Computed values

Formula & Symmetry & System & Functional & Remark & γ$_{surf}$ [J/m2] \\
\hline
Pd5Ge & C2/m & (011) surface & r2SCAN meta-GGA & - & 1.51 \\
C$_{6}$O$_{3}$N$_{6}$ & No. 19 & (1 0 0)-oriented surface & r2SCAN+rVV10 & perhaps lowered by a distortion & 0.07 \\
Sc2PdAl & Fm-3m & (331) surface & r2SCAN meta-GGA & - & 1.34 \\
Cu4CdZnSn2S8 & P-42m & (001) surface & r2SCAN meta-GGA & may be polar & 1.05 \\
CaPd$_{2}$As & No. 62 & (1 0 1)-oriented surface & r2SCAN meta-GGA & - & 0.89 \\
Ta2Au & P42/mnm & (101) surface & r2SCAN meta-GGA & - & 2.39 \\
defect chalcopyrite HgAl$_{2}$S$_{4}$ & - & (1 0 0)-oriented surface & r2SCAN+rVV10 & - & 0.68 \\
MnPd$_{2}$Ag & No. 139 & (1 1 2)-oriented surface & r2SCAN meta-GGA & - & 1.31 \\
Cu$_{7}$Al & No. 225 & (3 3 1)-oriented surface & r2SCAN meta-GGA & - & 1.77 \\
La$_{12}$Ni$_{6}$Zn & No. 204 & (1 0 0)-oriented surface, no spin & r2SCAN meta-GGA & - & 0.90 \\
Ag$_{2}$Cu$_{2}$O$_{3}$ & No. 141 & (1 0 1)-oriented surface & r2SCAN meta-GGA & may be polar & 0.83 \\
Li$_{2}$ZnSnSe$_{4}$ & No. 121 & (1 0 1)-oriented surface & r2SCAN+rVV10 & - & 0.62 \\